DFT results

HSE06 ΔSCF on r2SCAN+rVV10 geometries gives a Cl atom (in a molecule with no bond to the surface; bonded to 3 F) of intact adsorbed ClF3 on SiO₂ (amorphous, 4.1 surface OH per nm²) (at a coverage of 0.69/nm²) (remark: its lab check passed, but had no case like this; one small patch, and a learned potential made the glass; the surface is metastable, as it has a lower form; less sure, as electrons probably drifted into a level that the hole pulls down; a charge-transfer final state, so the main line may lie higher) a Cl 2p3/2 binding energy (referenced to the vacuum level of the adsorbate-free surface, calibrated to one measured line) of 211.77 eV.
HSE06 ΔSCF on r2SCAN+rVV10 geometries gives a Cl atom (in Cl3Hf; bonded to Hf, and to In of the surface) of the adsorbed product of the step HfCl4 → HfCl3* + Cl* on C-type (bixbyite) In₂O₃(111) without adsorbates (at a coverage of 0.56/nm²) (remark: its lab check passed, but had no case like this; the product may have lower forms) a Cl 2p3/2 binding energy (referenced to the vacuum level of the adsorbate-free surface, calibrated to one measured line) of 203.56 eV.